DFT results

Hf3ZrN4 (R-3m)
functional: GGA-PBE
heat of formation: -1.74 eV/atom